Sn4HfSSe9, 2D form
functional: DFT (r2SCAN)
remark: doubtful
conduction band minimum below the vacuum level: 5.56 eV

Mg3Ca(0001) surface (No. 194), 10.6 Å film
functional: DFT (r2SCAN)
remark: doubtful
average DOS within approximately ±0.2 eV of the Fermi level: 0.583 states/eV per atom

Sc6GeSe2S3 (C2/m), Zr substituting for Sc (site 2 of 2), 1 in 18
functional: DFT-PBEsol
substitutional energy: 0.76 eV

Sn2HfS3Se3 (No. 146)
functional: optPBE-vdW
directionally averaged hole effective mass (harmonic mean): 0.359 m₀

AuTi4C2As(11-20) surface (No. 187), 6.2 Å film
functional: r2SCAN+SOC
remark: doubtful: it includes the strain energy of another functional's geometry
γ_surf: 2.06 J/m²

chalcopyrite AlLiTe2
functional: PET-MAD-S 1.6+D3(BJ) (machine-learned potential)
ΔHf: -0.86 eV per atom

ZnRh2Nb(100) surface (No. 139), 8.1 Å film
functional: HISS
calculated VBM–CBM gap: 0.00 eV

Cu4BaP2 (No. 166)
functional: DFT (r2SCAN)
lattice parameter a: 4.061 Å
cell length c: 24.42 Å